Within rev-vdW-DF2, Sc(CH3NCH2)(ads) on the mixed Sc–Si termination of ScSi(010) (unit cell edges c < a < b) is found to have a shortest Sc–Si bond length between adsorbate and surface of 2.59 Å, a shortest adsorbate-surface Sc-Sc bond length of 3.28 Å, a shortest C–Sc bond length between adsorbate and surface of 2.46 Å, a shortest N–Sc bond length between adsorbate and surface of 2.21 Å, a d(Sc–C) in the adsorbate of 2.23 Å and a length of the longest C-H bond within the adsorbed species of 1.12 Å.